Within r²SCAN, near-interfacial V_O defect with one N atom added, a-HfO₂ on a-SiO₂, model #2 (in the amorphous HfO₂, 0.3 Å away from interface 1) (remark: one site in one model; the glass itself may hold the carrier; the passivant doesn't stay bonded at the defect; includes a wider rearrangement of the stack; its depth differs with its charge; the same calculation in HSE06 missed its lab check) is found to have a trap energy ET − EV for the +5/+4 transition, with respect to the a-HfO₂ valence band of 0.20 eV and a trap energy ET − EV for the +4/+1 transition, with respect to the a-HfO₂ valence band of 0.51 eV.